DFT results

## WNiIr (Imm2, No. 44)
r2SCAN results
calculated band gap: 0.00 eV